Simulation summary

Q: What does optB88-vdW//rev-vdW-DF2 give for the (1 1 1) facet of Al2Cu [No. 140] (outer planes as cut: Al/Al2/Al/Cu2 at depths of 0.0/0.6/1.2/1.4 Å, axes: 6.0 × 6.0 × 4.9 Å) (remark: not checked against measurements)?
A: The surface formation energy (at mid-range chemical potentials) is 1.19 J/m2.